{"formula": "Ti₂SbS", "sg": "R3m", "case": "antimony-site germanium, 1 out of 16", "xc": "HSE12", "DOS near EF (about ±0.4 eV) [states/eV per atom]": 0.432}
{"formula": "Ag₆InAl", "sg": "P4/mmm", "case": "silver-site lead (next to 8 Ag, 2 Al and 2 In), 1 out of 24", "xc": "PBEsol+D3(BJ)", "DOS near EF (about ±0.4 eV) [states/eV per atom]": 0.294}
{"formula": "Au2AgAl", "sg": "P4/mmm", "case": "neutral Ag-on-Au antisite, 32-atom cell", "xc": "DFT (r2SCAN)", "DOS near EF (about ±0.4 eV) [states/eV per atom]": 0.273}
{"formula": "rock-salt ScS", "sg": "Fm-3m", "xc": "WC", "DOS near EF (about ±0.4 eV) [states/eV per atom]": 0.541}
{"formula": "Hf₃TaNb₃C₇", "sg": "Cm", "case": "neutral hafnium-site vacancy (site 3 of 3), 42-atom supercell", "xc": "M06-SX", "DOS near EF (about ±0.4 eV) [states/eV per atom]": 0.165}
{"formula": "K₂OsBr₆ (dipotassium hexabromoosmate)", "sg": "I4/m", "case": "osmium-site ruthenium, 1 out of 4", "xc": "DFT (PBEsol)", "DOS near EF (about ±0.4 eV) [states/eV per atom]": 0.450, "degree of spin polarisation around EF [%]": -72.55, "cell spin magnetic moment [Bohr magnetons]": 8, "maximum atom-resolved spin moment [Bohr magnetons]": 1.339}
{"formula": "YbAl2Ge2", "sg": "P-3m1", "case": "neutral Al interstitial, 30-atom cell", "xc": "DFT (r2SCAN)", "remark": "doubtful", "DOS near EF (about ±0.4 eV) [states/eV per atom]": 1.500}
{"formula": "Ca₂Rh₃Al", "sg": "R3̄m", "case": "aluminum-site indium, 1 out of 4", "xc": "hybrid DFT (HSE06)", "DOS near EF (about ±0.4 eV) [states/eV per atom]": 0.392}
{"formula": "Mg5Zn4", "sg": "I4/mmm", "case": "In substituting for Zn, 1 in 12", "xc": "DFT (LDA)", "DOS near EF (about ±0.4 eV) [states/eV per atom]": 0.357}
{"formula": "CaPd₂Ga₃", "sg": "P6/mmm", "case": "gallium-site zinc, 1 out of 18", "xc": "BEEF-vdW", "DOS near EF (about ±0.4 eV) [states/eV per atom]": 0.437}
{"formula": "ScZrSi", "sg": "P4/nmm", "xc": "r2SCAN+SOC", "DOS near EF (about ±0.4 eV) [states/eV per atom]": 0.690}
{"formula": "YNi₂B₂C (yttrium nickel borocarbide)", "sg": "I4/mmm", "case": "neutral yttrium-site vacancy, 30-atom supercell", "xc": "DFT (r2SCAN)", "DOS near EF (about ±0.4 eV) [states/eV per atom]": 0.319}
{"formula": "CaZn", "sg": "Cmcm", "case": "neutral C interstitial, 24-atom cell", "xc": "WC", "DOS near EF (about ±0.4 eV) [states/eV per atom]": 0.693}
{"formula": "Sr2MgAu4Ge3", "sg": "C222", "case": "Sn substituting for Ge (4-fold site), 1 in 9", "xc": "DFT (r2SCAN)", "DOS near EF (about ±0.4 eV) [states/eV per atom]": 0.388}
{"formula": "Mg₂ScTi₃S₈", "sg": "R3̄m", "case": "sulfur-site selenium (next to 1 Mg and 3 Ti), 1 out of 16", "xc": "hybrid DFT (HSE06)", "remark": "doubtful: the average over energy may be far from the value at the Fermi level itself, and can even change the other way", "DOS near EF (about ±0.4 eV) [states/eV per atom]": 0.383}
{"formula": "IrPb", "sg": "Cmcm", "xc": "BEEF-vdW", "DOS near EF (about ±0.4 eV) [states/eV per atom]": 0.693}
{"formula": "Ti₆PtGe₂", "sg": "P6̄2m", "xc": "r2SCAN+SOC", "DOS near EF (about ±0.4 eV) [states/eV per atom]": 0.917}
{"formula": "TaMo₃Rh₂Co₂", "sg": "Fmm2", "xc": "DFT (LDA)", "DOS near EF (about ±0.4 eV) [states/eV per atom]": 0.837}
{"formula": "NbMo₂Si₆", "sg": "C222", "case": "molybdenum-site hafnium, 1 out of 8", "xc": "DFT (PBEsol)", "remark": "doubtful: the average over energy may be far from the value at the Fermi level itself, and can even change the other way", "DOS near EF (about ±0.4 eV) [states/eV per atom]": 0.294}
{"formula": "cubic tantalum(IV) carbide", "case": "tantalum-site aluminum, 1 out of 16", "xc": "r2SCAN+SOC", "DOS near EF (about ±0.4 eV) [states/eV per atom]": 0.311}
{"formula": "NbSn₄S₆Se₄", "sg": "P3m1", "case": "selenium-site tellurium (site 3 of 4), 1 out of 12", "xc": "DFT (r2SCAN)", "remark": "doubtful: the cells may differ in a second way, such as a distortion that only some of them made, so their differences needn't come from the stated change", "DOS near EF (about ±0.4 eV) [states/eV per atom]": 0.176}
{"formula": "WTi5C4Si2", "sg": "P3m1", "case": "neutral Ti vacancy (site 5 of 5), 48-atom cell", "xc": "DFT (r2SCAN)", "DOS near EF (about ±0.4 eV) [states/eV per atom]": 0.315}
{"formula": "LaMo₂Si₂C", "sg": "P4/mmm", "xc": "hybrid DFT (HSE06)", "DOS near EF (about ±0.4 eV) [states/eV per atom]": 0.344}
{"formula": "Cr3PdN", "sg": "Pm-3m", "case": "O substituting for N, 12.5% O", "xc": "DFT (r2SCAN)", "remark": "not the ground state; doubtful: this method may have relaxed the cell to another structure than the given one", "DOS near EF (about ±0.4 eV) [states/eV per atom]": 1.087}
{"formula": "Pd₃Au₂In₂Sn", "sg": "R3m", "xc": "DFT (PBEsol)", "DOS near EF (about ±0.4 eV) [states/eV per atom]": 0.369}
{"formula": "Hf₄SSe₄Te₃", "sg": "P1", "xc": "HSEsol", "DOS near EF (about ±0.4 eV) [states/eV per atom]": 0.127}
{"formula": "SrAuIn₃", "sg": "Fmm2", "xc": "DFT (r2SCAN)", "DOS near EF (about ±0.4 eV) [states/eV per atom]": 0.377}
{"formula": "TiIrCuAl", "sg": "F4̄3m", "case": "iridium-site cobalt, 1 out of 8", "xc": "vdW-DF3-opt1", "DOS near EF (about ±0.4 eV) [states/eV per atom]": 0.660}
{"formula": "1T-titanium(IV) telluride", "xc": "DFT (LDA)", "DOS near EF (about ±0.4 eV) [states/eV per atom]": 0.552}
{"formula": "Au7GaSn2Sb2", "sg": "I4/mmm", "case": "neutral Ga-on-Au antisite (10-fold site), 24-atom cell", "xc": "r2SCAN+SOC", "DOS near EF (about ±0.4 eV) [states/eV per atom]": 0.411}
{"formula": "LaYIn₆", "sg": "P4/mmm", "xc": "TM", "DOS near EF (about ±0.4 eV) [states/eV per atom]": 0.460}
{"formula": "NbWMo₂Si₈", "sg": "I4/mmm", "case": "neutral antisite tungsten on the molybdenum sublattice, 24-atom supercell", "xc": "DFT (r2SCAN)", "DOS near EF (about ±0.4 eV) [states/eV per atom]": 0.217}